Simulation summary

According to HSE06 on r²SCAN geometries, an O atom (bonded to 1 In, 2 Ga and 1 Zn at 1.85 to 2.21 Å) in amorphous In-Ga-Zn oxide (In:Ga:Zn = 3:2:1) (defect-free, quenched sample 6) (remark: such values missed their lab check; a learned potential made the glass) has an oxygen-17 quadrupolar coupling C_Q of 2.81 MHz.
According to HSE06 on r²SCAN geometries, an O atom (bonded to 1 Ga and 2 Zn at 1.77 to 1.93 Å) in amorphous multicomponent oxide with In, Ga and Zn cations in a mole ratio of 1:3:6 (quenched structure 6, no defects) (remark: such values missed their lab check; a learned potential made the glass) has an oxygen-17 quadrupolar coupling C_Q of 4.74 MHz.
According to HSE06 on r²SCAN geometries, an O atom (bonded to 3 In at 2.07 to 2.09 Å) in amorphous multicomponent oxide with In, Ga and Zn cations in a mole ratio of 2:1:2 (quenched structure 5, no defects) (remark: such values missed their lab check; a learned potential made the glass) has an oxygen-17 quadrupolar coupling C_Q of 3.48 MHz.
At the HSE06 on r²SCAN geometries level, an O atom (bonded to 2 In and 1 Ga; 2.92 Å from the defect) at an O vacancy (charge 0; the missing O was bonded to 1 In, 2 Ga and 1 Zn; nearest metals In at 1.6 Å, Ga at 1.7 Å, Ga at 2.3 Å, Zn at 2.8 Å and Ga at 3.4 Å) in amorphous In-Ga-Zn oxide (In:Ga:Zn = 2:3:1) (remark: such values missed their lab check; a learned potential made the glass) shows an oxygen-17 quadrupolar coupling C_Q of 4.56 MHz.
At the r2SCAN level, an O atom (bonded to 1 In and 2 Ga; 3.31 Å from the defect) at interstitial H (charge -1; as a hydroxyl; nearest metals Ga at 2.6 Å, Ga at 2.6 Å, Ga at 2.7 Å, Ga at 2.8 Å and Ga at 3.0 Å) in amorphous In-Ga oxide (In:Ga = 1:5) (remark: such values missed their lab check; a learned potential made the glass; metals trap two of the electrons, and in HSE06 such forms are almost never as stable as charge +1; includes a lasting rearrangement of the glass) shows an oxygen-17 quadrupolar coupling C_Q of 6.05 MHz and a quadrupolar asymmetry parameter η_Q of 0.33.
At the LAK on r²SCAN geometries level, an O atom (bonded to 1 In and 3 Zn; to 1 In and 2 Zn without the defect; 3.17 Å from the defect) at an O vacancy (charge +2; the missing O was bonded to 1 In and 3 Zn; nearest metals In at 1.9 Å, Zn at 2.2 Å, Zn at 2.6 Å, Zn at 3.0 Å and Zn at 3.3 Å) in a-InZnO (In:Zn = 1:1) (remark: such values missed their lab check; a learned potential made the glass; includes a lasting rearrangement of the glass; the sign means little, as η is near 1) shows an oxygen-17 quadrupolar coupling C_Q of 2.25 MHz.
According to LAK on r²SCAN geometries, an O atom (bonded to 1 In and 2 Ga; 3.50 Å from the defect) at an O vacancy holding one H (charge -1; as H on metal; the missing O was bonded to 1 In, 1 Ga and 1 Zn; nearest metals Ga at 1.6 Å, In at 1.9 Å, Zn at 1.9 Å, Ga at 3.2 Å and In at 3.5 Å) in amorphous InGaZnO4 quenched at 3 K/ps (remark: such values missed their lab check; a learned potential made the glass; metals trap two of the electrons, and in HSE06 such forms are almost never as stable as charge +1; includes a lasting rearrangement of the glass) has an oxygen-17 quadrupolar coupling C_Q of 3.89 MHz.
According to r2SCAN, an O atom (bonded to 2 In and 2 Ga at 1.86 to 2.60 Å) in amorphous In-Ga oxide (In:Ga = 1:1) (defect-free, quenched sample 5) (remark: such values missed their lab check; a learned potential made the glass) has an oxygen-17 quadrupolar coupling C_Q of -3.54 MHz and a quadrupolar asymmetry parameter η_Q of 0.58.